Simulation summary

r2SCAN+rVV10 run on substrate-free HfO2 film with a thickness of 5 cation layers, cut parallel to the (111) plane of the polar Pca21 crystal, polar axis c, with 1 × (Cl⁻ added on the positive face and H⁺ added on the negative face) per 45 Å² cell (remark: not checked against measurements) finished: mean bond length of O bound to 4 cations (at the polarization's positive face) = 2.17 Å, mean Bader charge of O bound to 4 cations (at the polarization's positive face) = -1.34 e
r2SCAN+rVV10 run on slab model of the monoclinic Hf0.5Zr0.5O2 (001) surface (P21/c, free-standing, 6 cation layers), Hf and Zr in alternate planes, with 1 HCl taken up on each face per 27 Å² cell (remark: not checked against measurements; sensitive to the arrangement of H) finished: mean bond length of O bound to 4 cations (at the face with the lower vacuum level) = 2.20 Å, mean Bader charge of O bound to 4 cations (at the face with the lower vacuum level) = -1.35 e, mean bond length of OH bound to 2 cations (at the face with the lower vacuum level) = 2.13 Å, mean Bader charge of OH bound to 2 cations (at the face with the lower vacuum level) = -0.67 e
r2SCAN+rVV10 run on substrate-free ZrO2 film with a thickness of 6 cation layers, cut parallel to the (010) plane of the polar Pca21 crystal, polar axis c, with 2 H2O taken up on each face per 27 Å² cell (remark: not checked against measurements) finished: mean bond length of O bound to 4 cations (at the surface) = 2.18 Å, mean Bader charge of O bound to 4 cations (at the surface) = -1.35 e, mean bond length of OH bound to 1 cation (at the surface) = 2.00 Å, mean Bader charge of OH bound to 1 cation (at the surface) = -0.66 e, mean bond length of OH bound to 2 cations (at the surface) = 2.17 Å, mean Bader charge of OH bound to 2 cations (at the surface) = -0.69 e